DFT results

Q: What does r²SCAN give for the (W(Hf)–Hᵢ) defect complex in ordered Hf₀.₅Zr₀.₅O₂ (space group Pc, No. 7) (polar orthorhombic phase, Hf and Zr in alternate (001) planes, charge +1, C1 symmetry, local vibrational mode: the 3rd highest of 3, a bend or wag of H across its bond to O) (remark: may lie within the host's longitudinal optical band)?
A: The share of the mode's kinetic energy (on the defect's H) is 0.82 and the share of the mode's kinetic energy (on an O 0.97 Å from the defect's H) is 0.06.

Q: What does DD-PBE0 on HSE06 geometries give for the (Ca(Ga)–Li(Ga)) defect complex in wurtzite GaN (space group P6₃mc, No. 186) (charge -2, spin 1/2, about Cs symmetry, nucleus: Ca with 5 N at 2.19 to 2.93 Å, part of the defect, 2.19 Å from the atom with the most spin) (remark: the isotropic part lacks core polarization)?
A: The isotropic ⁴³Ca hyperfine coupling a is -21.8 MHz and the axial ⁴³Ca hyperfine coupling b (A∥ = a + 2b) is -6.81 MHz.